Ba4V3O10 (Fmm2, #42) | PBE+U | mean atomic volume 14.1 Å^3/atom
Ca2CoWS6 (Fm-3m, #225), external pressure of 8 GPa | AM05 | mean atomic volume 17.9 Å^3/atom
KNaPt4Se3S3 (Cm), -0.8% biaxial strain in the (001) plane | PBE | mean atomic volume 24.0 Å^3/atom
tetragonal strontium hafnium oxide | SevenNet-0 (machine-learned potential) | mean atomic volume 13.9 Å^3/atom
YGaAlN3 (Cm, #8) | PBE | mean atomic volume 13.1 Å^3/atom
Li2SnF6 (P-31m), -0.5% uniaxial strain along [11-20] | SevenNet-0 (machine-learned potential) | mean atomic volume 11.3 Å^3/atom
ZnSiN2 (P3m1) | LDA | mean atomic volume 10.2 Å^3/atom
Ba2SrTi3O9 (Cmmm), -2.4% uniaxial strain along [010] | MACE-MPA-0+D3(BJ) (machine-learned potential) | mean atomic volume 12.4 Å^3/atom